Compound; Symmetry; System; Method; Remark; E_f [eV]
Mo2NiAl9; P1; neutral Al vacancy (site 5 of 5), 36-atom cell, from the pure elements; HSE06; doubtful: it includes the strain energy of another functional's geometry; 2.30